| compound | symmetry | case | method | result |
|---|---|---|---|---|
| FeNiPt5 | Imm2 | - | EAM (force field) | compression modulus 258 GPa |
| Pd7SnSb2 | Fmmm | Cd substituting for Sb, 1 in 6 | PET-OMat-S (machine-learned potential) | substitution energy 0.61 eV |